Calculated properties

MgHfTeO6 (P312) | HSE06 | magnetization M 0.00 μB per atom
DyTaN2 (Pnma), (112) surface | r2SCAN | γ$_{surf}$ 1.74 J m-2
alpha-copper molybdate (P-1, #2), temperature: 200 | Boltzmann equation in the hybrid HSE06 | average phonon linewidth-to-frequency ratio at 200 K from the Boltzmann transport equation with HSE06 3.54 % | coherence (tunnelling) conductivity normalised to total κ$_L$ at 200 K (HSE06 + BTE) 23.91 %
AgBS$_2$ (I-42d, #122) | r²SCAN, of the electrons alone, at long wavelengths | birefringence magnitude 0.121 | refraction index 2.653
Ni2CrWO8 (P1) | r2SCAN | D$_{calc}$ 6.67 g/cc | cohesive energy (E$_{coh}$) 5.36 eV/atom
SiBC2 (P-4m2) | G0W0@r²SCAN | electron IMFP at 5 eV (G0W0) 7.7 nm | τ$_h$ at 2 eV (G₀W₀) 2.7 fs | G0W0 hole inelastic mean free path at 2 eV 2.1 nm
Be$_2$PtS$_3$ (P-4m2, #115) | r2SCAN | r2SCAN Boltzmann-transport lattice thermal conductivity κ$_l$ along the best-conducting direction at 300 K 60.24 W m-1 K-1
Mg$_4$Pt$_7$Ga$_6$(321) surface (Im-3m, #229) | r2SCAN | γ$_{surf}$ 1.37 J m-2